- CrMnZnTe<sub>3</sub> (P3m1, trigonal): r²SCAN+rVV10 density 6.02 g/cm³, energy above competing phases 49 meV/atom, cohesive energy 3.19 eV/atom, states at Fermi level 0.19 per eV per atom
- ScFe<sub>3</sub>O<sub>6</sub> (Ia-3, cubic): r²SCAN+U density 4.74 g/cm³, energy above competing phases 50 meV/atom
- IrHfSiTe<sub>6</sub> (R-3m, rhombohedral): r²SCAN+rVV10 density 7.69 g/cm³, energy above competing phases 96 meV/atom, cohesive energy 4.21 eV/atom, states at Fermi level 0.22 per eV per atom
- BaCuFeF6 (Pnma): r²SCAN+U density 4.94 g/cm³, states at Fermi level 0.193 per eV per atom